## α-cristobalite SiO2(101) with 4.9 single silanols per nm², band of the antisymmetric Si-O stretch of OH bonded to Si (one mode per cell) at the reacting site before the step Si-O-H* + HfCl4 → Si-O-HfCl3* + HCl (earlier: SiCl4 binds at O-H and loses Cl as HCl, then H2O replaces the grafted group's Cl with OH, releasing HCl (three times)), 1.6 nm² cell
PBEsol results
mean bond distance of the stretching bonds: 1.632 angstrom